DFT results

gas-phase reaction TaMe2 → TaMe + Me by ωB97M-V//PBE0-D3(BJ) (remark: a ground state's spin is unsure) → bond dissociation enthalpy, ΔH_298 297.5 kJ/mol, free energy change ΔG for the reaction at 298 K, 1 bar 257 kJ/mol, free energy change ΔG for the reaction at 500 K, 1 bar 230 kJ/mol, free energy change ΔG for the reaction at 700 K, 1 bar 203 kJ/mol
bare Ru(0001), reaction HfCl4 → HfCl3* + Cl* at a full inhibitor layer of trimethylamine (bound by NMe3 → C3H8N* + ½ H2; 3.2 per nm²), 1.57 nm² cell, gas at 10 Pa by transition-state theory on r2SCAN+rVV10 (remark: not checked against measurements; from a constrained structure, not a true saddle; the inhibitors move aside, over an unknown barrier; the top may be a constrained point on the way into the layer; with estimated vibrations) → Arrhenius E_a of the reaction from the adsorbed state at 250 °C 0.14 eV, log10 of the attempt frequency for reaction from the adsorbed state in s⁻¹ at 250 °C 12.1, log k (base 10, k in s⁻¹) for the surface reaction from the adsorbed state at 250 °C 10.7, log10 k_r (reverse reaction, k_r in s⁻¹) at 250 °C -4.3, log10 of the reactive uptake coefficient at 250 °C -2.5